Calculated properties

We ran DD-r2SCAN on Hf on Ge's site next to N on O's site in α-quartz GeO2 (space group P3121) (in its lowest form at each charge) (remark: the pair may not be bound; not checked against measurements) and found that its lowest principal value of the elastic dipole (positive if it expands the crystal) (charge -1, Fermi level at the valence band top) is 1.3 eV, its middle principal value of the elastic dipole (positive if it expands the crystal) (charge -1, Fermi level at the valence band top) is 4.9 eV and its highest principal value of the elastic dipole (positive if it expands the crystal) (charge -1, Fermi level at the valence band top) is 8.3 eV. We ran HSEsol on Hf on Al's site next to Mg on Al's site in wurtzite AlN (space group P63mc) (in its lowest form at each charge) (remark: not checked against measurements) and found that its lowest principal value of the elastic dipole (positive if it expands the crystal) (charge -1, Fermi level at the valence band top) is 8.4 eV, its middle principal value of the elastic dipole (positive if it expands the crystal) (charge -1, Fermi level at the valence band top) is 24.2 eV and its highest principal value of the elastic dipole (positive if it expands the crystal) (charge -1, Fermi level at the valence band top) is 24.5 eV. We ran DD-r2SCAN on Ga(Al)–N(O) in theta-Al2O3 (in its lowest form at each charge) (remark: not checked against measurements) and found that its lowest principal value of the elastic dipole (positive if it expands the crystal) (charge -1, Fermi level at the valence band top) is 6.7 eV, its middle principal value of the elastic dipole (positive if it expands the crystal) (charge -1, Fermi level at the valence band top) is 7.9 eV and its highest principal value of the elastic dipole (positive if it expands the crystal) (charge -1, Fermi level at the valence band top) is 9.0 eV. We ran DFT (r2SCAN) on N on O's site next to Sr on Hf's site in HfZrO4 (space group Pc) (an ordered alloy, in its lowest form at each charge) (remark: not checked against measurements) and found that its lowest principal value of the elastic dipole (positive if it expands the crystal) (charge +1, Fermi level at the valence band top) is 14.6 eV, its middle principal value of the elastic dipole (positive if it expands the crystal) (charge +1, Fermi level at the valence band top) is 18.5 eV and its highest principal value of the elastic dipole (positive if it expands the crystal) (charge +1, Fermi level at the valence band top) is 26.8 eV. We ran DD-r2SCAN on Y(Hf)–V(O) in HfO2 (space group #29) (in its lowest form at each charge) (remark: not checked against measurements) and found that its lowest principal value of the elastic dipole (positive if it expands the crystal) (charge +1, Fermi level at the valence band top) is 4.0 eV, its middle principal value of the elastic dipole (positive if it expands the crystal) (charge +1, Fermi level at the valence band top) is 7.4 eV and its highest principal value of the elastic dipole (positive if it expands the crystal) (charge +1, Fermi level at the valence band top) is 11.0 eV. When Zr(Ga)–O(i) in β-Ga2O3 (in its lowest form at each charge) is calculated with DFT (r2SCAN) (remark: not checked against measurements), the lowest principal value of the elastic dipole (positive if it expands the crystal) (charge -1, Fermi level at the valence band top) is 18.0 eV, the middle principal value of the elastic dipole (positive if it expands the crystal) (charge -1, Fermi level at the valence band top) is 23.7 eV and the highest principal value of the elastic dipole (positive if it expands the crystal) (charge -1, Fermi level at the valence band top) is 24.4 eV. When interstitial Mn in cubic BAs (space group F-43m) (in the lowest form on its migration path) is calculated with DFT-PBEsol (remark: not checked against measurements), the lowest principal value of the elastic dipole (positive if it expands the crystal) (charge +1, Fermi level at the valence band top) is 9.4 eV, the middle principal value of the elastic dipole (positive if it expands the crystal) (charge +1, Fermi level at the valence band top) is 10.0 eV and the highest principal value of the elastic dipole (positive if it expands the crystal) (charge +1, Fermi level at the valence band top) is 10.0 eV. When Sc(Si)–F(i) in 4H-SiC (space group #186) (in its lowest form at each charge) is calculated with hybrid DFT (HSE06) (remark: not checked against measurements), the lowest principal value of the elastic dipole (positive if it expands the crystal) (charge 0) is 24.5 eV, the middle principal value of the elastic dipole (positive if it expands the crystal) (charge 0) is 24.7 eV and the highest principal value of the elastic dipole (positive if it expands the crystal) (charge 0) is 35.7 eV. When Mn(Ga)–Sn(Ga) in GaN (in its lowest form at each charge) is calculated with DFT (r2SCAN) (remark: the pair may not be bound; not checked against measurements), the lowest principal value of the elastic dipole (positive if it expands the crystal) (charge +2, Fermi level at the valence band top) is 3.5 eV, the middle principal value of the elastic dipole (positive if it expands the crystal) (charge +2, Fermi level at the valence band top) is 10.1 eV and the highest principal value of the elastic dipole (positive if it expands the crystal) (charge +2, Fermi level at the valence band top) is 14.9 eV. We ran DFT (r2SCAN) on the point defect Cl(i) in zinc blende ZnS (in the lowest form on its migration path) (remark: a rival form or path lies close; not checked against measurements) and found that its lowest principal value of the elastic dipole (positive if it expands the crystal) (charge +1, Fermi level at the valence band top) is 10.4 eV, its middle principal value of the elastic dipole (positive if it expands the crystal) (charge +1, Fermi level at the valence band top) is 13.7 eV and its highest principal value of the elastic dipole (positive if it expands the crystal) (charge +1, Fermi level at the valence band top) is 20.3 eV. We ran hybrid DFT (HSE06) on S(P)–Zn(Ga) in GaP (in its lowest form at each charge) (remark: not checked against measurements) and found that its lowest principal value of the elastic dipole (positive if it expands the crystal) (charge 0) is 0.0 eV, its middle principal value of the elastic dipole (positive if it expands the crystal) (charge 0) is 0.3 eV and its highest principal value of the elastic dipole (positive if it expands the crystal) (charge 0) is 0.3 eV. We ran HSEsol on As(Si)–Ga(Si) in alpha-quartz SiO2 (space group #154) (in its lowest form at each charge) (remark: not checked against measurements) and found that its lowest principal value of the elastic dipole (positive if it expands the crystal) (charge 0) is -1.7 eV, its middle principal value of the elastic dipole (positive if it expands the crystal) (charge 0) is 0.7 eV and its highest principal value of the elastic dipole (positive if it expands the crystal) (charge 0) is 3.2 eV. We ran DFT-PBEsol on interstitial Hf in wurtzite BeO (space group P63mc) (in the lowest form on its migration path) (remark: a rival form or path lies close; not checked against measurements) and found that its lowest principal value of the elastic dipole (positive if it expands the crystal) (charge +4, Fermi level at the valence band top) is 29.0 eV, its middle principal value of the elastic dipole (positive if it expands the crystal) (charge +4, Fermi level at the valence band top) is 31.2 eV and its highest principal value of the elastic dipole (positive if it expands the crystal) (charge +4, Fermi level at the valence band top) is 48.3 eV. We ran DD-r2SCAN on Li(Mg)–Sc(Mg) in MgO (in its lowest form at each charge) (remark: not checked against measurements) and found that its lowest principal value of the elastic dipole (positive if it expands the crystal) (charge 0) is 3.4 eV, its middle principal value of the elastic dipole (positive if it expands the crystal) (charge 0) is 3.8 eV and its highest principal value of the elastic dipole (positive if it expands the crystal) (charge 0) is 4.1 eV. We ran DFT (r2SCAN) on B(Si)–Ti(Hf) in HfSiO4 (space group #141) (in its lowest form at each charge) (remark: the pair may not be bound; the supercell may bias an open shell's anisotropy; not checked against measurements) and found that its lowest principal value of the elastic dipole (positive if it expands the crystal) (charge -2, Fermi level at the valence band top) is -11.9 eV, its middle principal value of the elastic dipole (positive if it expands the crystal) (charge -2, Fermi level at the valence band top) is -7.8 eV and its highest principal value of the elastic dipole (positive if it expands the crystal) (charge -2, Fermi level at the valence band top) is -6.6 eV. When O(As)–Si(Ga) in GaAs (in its lowest form at each charge) is calculated with DFT (r2SCAN), the lowest principal value of the elastic dipole (positive if it expands the crystal) (charge 0) is -16.0 eV, the middle principal value of the elastic dipole (positive if it expands the crystal) (charge 0) is -13.1 eV and the highest principal value of the elastic dipole (positive if it expands the crystal) (charge 0) is 0.1 eV. We ran HSEsol on Mg(Al)–Si(Al) in rhombohedral perovskite LaAlO3 (in its lowest form at each charge) (remark: rough, as the host's stress is far from linear; the supercell may bias an open shell's anisotropy; not checked against measurements) and found that its lowest principal value of the elastic dipole (positive if it expands the crystal) (charge +2, Fermi level at the valence band top) is -1.8 eV, its middle principal value of the elastic dipole (positive if it expands the crystal) (charge +2, Fermi level at the valence band top) is 5.1 eV and its highest principal value of the elastic dipole (positive if it expands the crystal) (charge +2, Fermi level at the valence band top) is 11.7 eV. We ran hybrid DFT (HSE06) on F(O)–Zn(In) in c-In2O3 (in its lowest form at each charge) (remark: not checked against measurements) and found that its lowest principal value of the elastic dipole (positive if it expands the crystal) (charge 0) is -4.1 eV, its middle principal value of the elastic dipole (positive if it expands the crystal) (charge 0) is -1.4 eV and its highest principal value of the elastic dipole (positive if it expands the crystal) (charge 0) is -1.2 eV. We ran DD-r2SCAN on As(Si)–Se(Si) in Si (in its lowest form at each charge) and found that its lowest principal value of the elastic dipole (positive if it expands the crystal) (charge +1, Fermi level at the valence band top) is 0.8 eV, its middle principal value of the elastic dipole (positive if it expands the crystal) (charge +1, Fermi level at the valence band top) is 0.8 eV and its highest principal value of the elastic dipole (positive if it expands the crystal) (charge +1, Fermi level at the valence band top) is 14.9 eV. When Mg(C)–H(i) in diamond (C) (in its lowest form at each charge) is calculated with hybrid DFT (HSE06), the lowest principal value of the elastic dipole (positive if it expands the crystal) (charge -1, Fermi level at the valence band top) is 24.8 eV, the middle principal value of the elastic dipole (positive if it expands the crystal) (charge -1, Fermi level at the valence band top) is 42.6 eV and the highest principal value of the elastic dipole (positive if it expands the crystal) (charge -1, Fermi level at the valence band top) is 46.0 eV. We ran HSEsol on F(O)–In(Sn) in rutile SnO2 (in its lowest form at each charge) (remark: not checked against measurements) and found that its lowest principal value of the elastic dipole (positive if it expands the crystal) (charge 0) is 2.4 eV, its middle principal value of the elastic dipole (positive if it expands the crystal) (charge 0) is 7.2 eV and its highest principal value of the elastic dipole (positive if it expands the crystal) (charge 0) is 8.8 eV. When C on O's site next to Y on Zr's site in monoclinic ZrO2 (space group P21/c) (in its lowest form at each charge) is calculated with DD-r2SCAN (remark: the supercell may bias an open shell's anisotropy; not checked against measurements), the lowest principal value of the elastic dipole (positive if it expands the crystal) (charge +2, Fermi level at the valence band top) is -2.5 eV, the middle principal value of the elastic dipole (positive if it expands the crystal) (charge +2, Fermi level at the valence band top) is 9.3 eV and the highest principal value of the elastic dipole (positive if it expands the crystal) (charge +2, Fermi level at the valence band top) is 11.4 eV. We ran DFT (r2SCAN) on Be(B)–Mg(B) in c-BN (in its lowest form at each charge) (remark: not checked against measurements) and found that its lowest principal value of the elastic dipole (positive if it expands the crystal) (charge 0) is 24.5 eV, its middle principal value of the elastic dipole (positive if it expands the crystal) (charge 0) is 30.3 eV and its highest principal value of the elastic dipole (positive if it expands the crystal) (charge 0) is 35.5 eV. When As(Ge)–V(Ge) in Ge (in its lowest form at each charge) is calculated with DFT (r2SCAN), the lowest principal value of the elastic dipole (positive if it expands the crystal) (charge 0) is -16.3 eV, the middle principal value of the elastic dipole (positive if it expands the crystal) (charge 0) is -7.0 eV and the highest principal value of the elastic dipole (positive if it expands the crystal) (charge 0) is 1.4 eV. When Ga(Ca)–V(Ca) in fluorite CaF2 (in the lowest form on its migration path) is calculated with hybrid DFT (HSE06) (remark: a rival form or path lies close; not checked against measurements), the lowest principal value of the elastic dipole (positive if it expands the crystal) (charge -1, Fermi level at the valence band top) is 4.5 eV, the middle principal value of the elastic dipole (positive if it expands the crystal) (charge -1, Fermi level at the valence band top) is 5.5 eV and the highest principal value of the elastic dipole (positive if it expands the crystal) (charge -1, Fermi level at the valence band top) is 7.4 eV. When Be(Al)–V(As) in AlAs (in its lowest form at each charge) is calculated with hybrid DFT (HSE06) (remark: not checked against measurements), the lowest principal value of the elastic dipole (positive if it expands the crystal) (charge 0) is -13.9 eV, the middle principal value of the elastic dipole (positive if it expands the crystal) (charge 0) is -13.9 eV and the highest principal value of the elastic dipole (positive if it expands the crystal) (charge 0) is -3.7 eV. We ran DD-r2SCAN on Ti(Si)–V(N) in β-Si3N4 (space group #176) (in its lowest form at each charge) (remark: the supercell may bias an open shell's anisotropy; not checked against measurements) and found that its lowest principal value of the elastic dipole (positive if it expands the crystal) (charge 0) is -1.4 eV, its middle principal value of the elastic dipole (positive if it expands the crystal) (charge 0) is 3.2 eV and its highest principal value of the elastic dipole (positive if it expands the crystal) (charge 0) is 5.7 eV.